Simulation summary

r2SCAN+rVV10 run on BaSc2Se4 (space group Cmcm) finished: ρ = 5.03 g/cm3, E_compound − E_competing phases = 39 meV/atom, cohesive energy (E_coh) = 5.17 eV per atom
r²SCAN run on Ni2ScB2 (space group C2/c) finished: net magnetization = 0.0 Bohr magnetons per atom
HSEsol run on KSbSe2 (space group P-1) finished: net magnetization = 0.0 Bohr magnetons per atom
r2SCAN+U run on FeBaO2 (space group Fmm2) finished: largest atom-resolved magnetic moment = 3.32 μ_B, net magnetization = 0.00 T, energy of the lowest non-ferromagnetic order relative to the ferromagnetic state = -77 meV per magnetic atom
r²SCAN run on CdMg3 (space group P6_3/mmc) finished: shear modulus μ = 26 GPa, Young modulus = 65 GPa
PBEsol+DMFT at 600 K run on cobalt tellurite (CoTeO3) (space group Pnma), double counting: following, kelvin: 600 finished: proportion of states on the magnetic ions at the poorer edge of the DMFT band gap, defined as 0 if the gap is absent or set by a broad band = 34 %, DMFT lasting moment m averaged over the Co sites = 2.9 μ_B
GGA-PBE run on RbSnIO6 (space group P312) finished: ρ = 4.40 g/cm3, E_compound − E_competing phases = 34 meV/atom, cohesive energy (E_coh) = 3.68 eV per atom
HSE06 run on cesium stannate (Cs2SnO3) (space group Cmcm) finished: calculated Eg = 4.3 eV
r2SCAN+U+rVV10 run on WMnI5 (space group C222_1) finished: formation energy from the elements = -0.4 eV per atom
r²SCAN run on PbMgRb2 (space group Cmcm) finished: formation energy from the elements = -0.2 eV per atom
r²SCAN run on ZrScCdF9 (space group P3m1) finished: ρ = 3.20 g/cm3, E_compound − E_competing phases = 43 meV/atom, cohesive energy (E_coh) = 5.24 eV per atom
GGA-PBE run on HgNd3N (space group Pm-3m) (remark: 4f levels left out) finished: calculated Eg = 0.0 eV